DFT results

When the point defect Rh$_{\mathrm{Ti}}$ in hexagonal ZnTiO$_3$ (site fraction 1/8) is calculated with BEEF-vdW, the total spin magnetic moment of the cell is 0.999 Bohr magnetons and the maximum site-projected spin moment is 0.560 Bohr magnetons. We ran DFT-r2SCAN on the point defect Se$_{\mathrm{Sn}}^{0}$ (next to 4 S and 2 Se) in VSn$_3$S$_6$Se$_2$ in #8 (24 atoms per supercell) and found that its total spin magnetic moment of the cell is 2 Bohr magnetons and its maximum site-projected spin moment is 1.658 Bohr magnetons. When the point defect v$_{\mathrm{La}}^{0}$ in NaLaSe$_2$ in #166 (52 atoms per supercell) is calculated with DFT-PBEsol, the total spin magnetic moment of the cell is 3 Bohr magnetons and the maximum site-projected spin moment is 0.296 Bohr magnetons. When the point defect Zn$_{\mathrm{Te}}^{0}$ (site 5 of 5) in Mg$_2$Zn$_4$SeTe$_5$ in #156 (36 atoms per supercell) is calculated with DFT (LDA) (remark: doubtful: a missing or small moment may come from starting with too little spin, or none), the total spin magnetic moment of the cell is 0.000 Bohr magnetons and the maximum site-projected spin moment is 0.000 Bohr magnetons.